Task: estimate the r2SCAN+rVV10 result for rhombohedral Bi(0001) covered by cubic ScAs(100).
Answer: interface separation energy 0.568 J/m², minimum interfacial distance 3.12 Å and junction contact potential 0.197 eV

Task: estimate the r2SCAN+rVV10 result for palmierite-type Sr3V2O8(0001) covered by tetragonal PbTiO3(100).
Answer: interface separation energy 1.21 J/m², minimum interfacial distance 1.99 Å and interface dipole potential step ΔV 2.25 eV

Task: estimate the r2SCAN+rVV10 result for NiAl(110) on LaScO3(100) (remark: this method failed a lab check: a work of adhesion's change between two substrates).
Answer: work of interfacial separation per unit area 1.54 J/m², min(W_sep, 2γ_metal) 1.54 J/m² and angle of contact 103 deg

Q: What does r2SCAN+rVV10 give for tetragonal Sr4As2O(001) covered by cubic TiC(100) (remark: this method failed a lab check: work of separation)?
A: The interface separation energy is 0.742 J/m².